DFT results

formula & symmetry & theory & density of states at the Fermi energy [per eV per atom] \\
\hline
La4IrPd2 & C2/m, monoclinic & r²SCAN & 0.75 \\
ScCu4Sn & F-43m, cubic & r²SCAN & 0.64 \\
Pd8Bi2Sb & C2/m, monoclinic & r²SCAN & 0.42 \\
Sc4Ti2N3S3 & C2/c, monoclinic & r²SCAN & 0.28 \\
Ba5Sb2P & C2/c, monoclinic & r²SCAN+rVV10 & 0.038 \\
Au5InGe & P4/mmm, tetragonal & r²SCAN & 0.31 \\
Sr2CaRh & Cmcm, orthorhombic & r²SCAN+rVV10 & 0.62 \\
MgRh4Zn2Sn & R-3m, rhombohedral & r²SCAN & 0.30 \\